Simulation summary

| crystal | space group | case | theory | remark | result |
|---|---|---|---|---|---|
| Al(CH$_{3}$CH(CH$_{2}$)CH$_{3}$)2(Me-amd)* → Al(CH$_{3}$CH(CH$_{2}$)CH$_{3}$)(Me-amd)* + CH$_{3}$CH(CH$_{2}$)CH$_{3}$* on the Al/Co-terminated CoAl(110) surface | - | Me-amd: N,N'-dimethylacetamidinate | rev-vdW-DF2 | the saddle has no imaginary mode on a rigid slab | stretched Al-C bond length in the TS geometry (bond breaking) 2.81 Å; net charge on the adsorbate at the saddle point (Bader partitioning) -0.57 e; ZPE correction to E$_{a}$,fwd -0.01 eV |
| gaseous HfF2(NMe2)2 | - | name: bis(dimethylamido)difluorohafnium | ωB97X-D3(BJ) | - | ZPVE 4.562 eV |
| Ga-Zn-O in the amorphous phase (Ga:Zn at. ratio 5:1) | - | O atom (neighbours Ga at 1.80 Å (which has 4 O), Ga at 1.82 Å (5 O), Ga at 2.26 Å (5 O); 2.73 Å from the defect) at interstitial H (charge -1; as H on metal; nearest metals Ga at 1.7 Å, Ga at 2.0 Å, Ga at 2.2 Å, Ga at 2.7 Å and Ga at 2.9 Å) | LAK on r2SCAN geometries | such values missed their lab check; a learned potential made the glass; usually not the lowest form at this charge | ¹⁷O quadrupole coupling constant (C_Q) 5.27 MHz; quadrupolar asymmetry parameter η$_{Q}$ 0.40 |
| amorphous Ta2O5 with 4.7 OH per nm² | - | tricarbonyl(trimethylenemethane)ruthenium adsorbed on a full inhibitor layer of bis(dimethylamino)dimethylsilane (bound by SiMe2(NMe2)2 + H* → SiC4H12N* + C2H7N; 3.1 per nm²), 1.27 nm² cell | HSE06-D3(BJ)//r2SCAN+rVV10 | not checked against measurements; one patch of a glass that a learned potential made; the slab has a lower form | molecular E$_{ads}$, negative for exothermic adsorption -0.44 eV |
| cubic BAs | - | P substitutional on B ($\mathrm{P_{B}}$) | DD-RSH-CAM | - | most positive stable charge 2 e; lowest stable charge state q 0.00 e |
| otherwise adsorbate-free Si(001)-(2×1) | - | reaction SiH2CH3* → SiH(CH3)* + H* (decomposition of an adsorbed fragment; the group's H moves to a surface Si atom that is bonded to its site, and its Si atom bonds to a surface Si atom that is bonded to its site) at neighbouring atoms of two dimers in one row (Si-SiH2CH3 and Si-H), in-plane supercell area 2.36 nm² | transition-state theory on r2SCAN+rVV10 | this method missed its lab check on barriers; a bare dimer is flat rather than buckled in some state | log10(k/s⁻¹) at 400 °C 8.1; log10(k/s⁻¹) at 600 °C 9.0; log10(k/s⁻¹) at 800 °C 9.6; log10(k/s⁻¹) at 1000 °C 10.0 |
| gas-phase reaction P(OtBu)3 → P(OH)(OtBu)2 + Me2C=CH2 | - | - | ωB97M-V//PBE0-D3(BJ) | not checked against measurements | one-step enthalpic barrier at 298 K 211.1 kJ mol⁻¹; Gibbs free energy of activation at 298 K and 1 bar (one step) 206 kJ mol⁻¹; Gibbs free energy of activation at 500 K and 1 bar (one step) 203 kJ mol⁻¹; Gibbs free energy of activation at 700 K and 1 bar (one step) 201 kJ mol⁻¹ |
| RuAl | Pm-3m | F in an interstitial position ($\mathrm{F_{i}}$), HF and H$_{2}$ partial pressures of 1 bar each, compound formation neglected | RPBE on rescaled r2SCAN geometries | not checked against measurements | base-10 logarithm of the solid solubility of fluorine at 100 °C in atoms per matrix atom -57.9; base-10 logarithm of the solid solubility of fluorine at 400 °C in atoms per matrix atom -33.8; base-10 logarithm of the solid solubility of fluorine at 800 °C in atoms per matrix atom -22.5 |
| In-Ga-O in the amorphous phase (In:Ga at. ratio 1:1) | - | O atom (neighbours Ga at 1.87 Å (which has 4 O), Ga at 1.92 Å (4 O), In at 2.32 Å (6 O); 1.72 Å from the defect) at an O vacancy (charge +1; the missing O was bonded to 3 Ga; nearest metals Ga at 1.8 Å, Ga at 2.0 Å, Ga at 2.5 Å, In at 3.4 Å and Ga at 3.9 Å) | LAK on r2SCAN geometries | a learned potential made the glass; it may ionize in a larger cell; this form is never the stable one in HSE06 | s-orbital spin population in the atom's PAW sphere 0.011 electrons; p component of the local spin magnetization in the PAW sphere 0.050 electrons |
| amorphous Al2O3 | - | reaction Al-O + CH3OH → Al-OCH3 + H-O of one molecule with one Al-O bond, at one 2.08 Å bond picked for a low transition state, with the attacked Al bonded to 5 O, and the leaving O to 3 Al at angles of 88° and 125° to the bond, at the transition state | r2SCAN+rVV10 | a learned potential made the glass; other bonds change too; the attacked bond doesn't fully break; a higher saddle may lie on the way | net charge on the attacked Al by Bader partitioning 2.51 e; q$_{Bader}$(leaving O) -1.57 e; q$_{Bader}$(O of the molecule) -1.36 e; net atomic charge of the transferred H from Bader analysis 0.61 e |
| aqueous half-reaction [Fe(C2H7O7P2)(OH)(H2O)4]⁺ + e⁻ ⇌ [Fe(C2H6O7P2)(H2O)4] + H2O | - | ligand, in any protonation state: 1-hydroxyethane-1,1-diphosphonate | LC-ωPBE-D3(BJ)/SMD//B3LYP-D4 with no outer waters and a literature proton hydration energy | the same calculation in ωB97M-V/SMD missed its lab check; the method's mean absolute error on like measurements is 0.44 V | standard electrode potential vs SHE 1.38 V |
| isolated neutral Fe–Ga diatomic system | - | collision: head-on, energy: CM frame, electronic state: lowest found | scalar-relativistic MP2 | not checked against measurements; far from CCSD(T), as second order isn't enough | internuclear separation at closest approach for E = 10 eV 1.464 Å; internuclear separation at closest approach for E = 30 eV 1.229 Å |